We ran r2SCAN+rVV10 on BF3 adsorbed on amorphous SiO2 with 4.1 OH per nm² (coverage 0.69 per nm², intact) (remark: one small patch, and a learned potential made the glass; the surface is metastable, as it has a lower form; at best metastable, as a reacted form is lower in r2SCAN+rVV10) and found that its length of the shortest adsorbate-to-surface B-O bond is 1.59 Å, its shortest hydrogen bond donated by surface O-H groups, H···F distance is 1.88 Å and its largest change in B–F bond distance upon adsorption is 0.101 Å.